DFT results

AcLaO2Te [Cmcm]; HSE06; calculated band gap: 1.2 eV